Computed values

* tetragonal Fe₆PdNi [P4/mmm]: r²SCAN average DOS within approximately ±0.2 eV of the Fermi level 0.634 states/eV per atom, spin polarization around the Fermi energy -60.67 %, largest local magnetic moment (spin contribution) 3.123 Bohr magnetons
* hexagonal NiAgIn [P6₃/mmc]: RPBE average DOS within approximately ±0.2 eV of the Fermi level 0.577 states/eV per atom
* W2Mo3 [C2/m], +0.75% uniaxial strain along [100]: GGA-PBE average DOS within approximately ±0.2 eV of the Fermi level 0.545 states/eV per atom
* hexagonal cadmium telluride (CdTe) [P6₃/mmc], under an applied pressure of 1 GPa: GGA-PBEsol average DOS within approximately ±0.2 eV of the Fermi level 0.216 states/eV per atom, Fermi velocity averaged over the Fermi surface 4.977 10⁵ m/s
* tetragonal CdSnS₂ [P4mm]: rev-vdW-DF2 (remark: doubtful) average DOS within approximately ±0.2 eV of the Fermi level 0.128 states/eV per atom
* tetragonal Sn₂P [I4₁/amd]: r²SCAN average DOS within approximately ±0.2 eV of the Fermi level 0.345 states/eV per atom
* AuHgPbSb2 [Cm]: LDA average DOS within approximately ±0.2 eV of the Fermi level 0.386 states/eV per atom
* tetragonal cupric oxide (CuO) [P4₂/mmc]: GGA-PBE average DOS within approximately ±0.2 eV of the Fermi level 0.553 states/eV per atom, Fermi velocity averaged over the Fermi surface 2.996 10⁵ m/s